First-principles data

monoclinic K2Li2HfSe4 [C2/m, monoclinic], (010) surface plane, 4.0 Å slab | HSE06 | surface energy 0.25 J/m2
ScHfCo2 [P4/mmm], (110) surface, 8.8 Å film | r2SCAN | surface energy 2.13 J/m2
monoclinic SrCuBiSe3 [P21/m, monoclinic], (010) surface plane, 6.1 Å slab | optB88-vdW (remark: doubtful: it includes the strain energy of another functional's geometry) | surface energy 0.70 J/m2
CsZnAs [P-6m2], (11-20) surface, 8.4 Å film | r2SCAN+SOC | surface energy 0.33 J/m2